HSE06 on r2SCAN geometries run on amorphous In-Ga-Zn-O (In:Ga:Zn = 10:1:1), Zn atom (bonded to 4 O; to 5 O without the defect; 2.50 Å from the defect) at an O vacancy with one H 2.5 Å away (charge -1; as H on metal; the missing O was bonded to 2 In and 1 Ga; the metals nearest to the vacant site are In at 1.4 Å, Ga at 1.6 Å, In at 2.2 Å, In at 3.2 Å and In at 3.5 Å) (remark: such values missed their lab check; a learned potential made the glass; metals trap two of the electrons, and in HSE06 such forms are almost never as stable as charge +1) finished: ⁶⁷Zn quadrupolar coupling constant C_Q = 34.2 MHz